{"compound": "F on O's site in amorphous In-Ga-Zn oxide (In:Ga:Zn = 3:1:2)", "system": "at an O site originally bonded to Zn at 1.93 Å, Zn at 1.94 Å, In at 2.05 Å", "method": "HSE06 (relaxed in HSE06)", "remark": "a learned potential made the glass; not checked against measurements; one site in one model", "Fermi level, counted upwards from the conduction band minimum, at which the ion takes two electrons and parts into a neutral O vacancy and a distant ion (charge +1) [eV]": 0.68}
{"compound": "Al(CH₃CH(CH₂)CH₃)Cl₂ adsorbed on the Al-terminated (110) surface of D0₂₃ ZrAl₃", "method": "RPBE//rev-vdW-DF2", "remark": "the same calculation in rev-vdW-DF2 missed its lab check on binding energies", "harmonic-oscillator adsorption free energy at 10 Pa, 200 °C [eV]": 0.46, "harmonic-oscillator adsorption free energy at 10 Pa, 300 °C [eV]": 0.74, "harmonic-oscillator adsorption free energy at 10 Pa, 400 °C [eV]": 1.02}